Crystal & Symmetry & Method & Energy of formation [eV/atom] \\
\hline
VNO & P2$_1$/c & DFT-LDA & -1.65 \\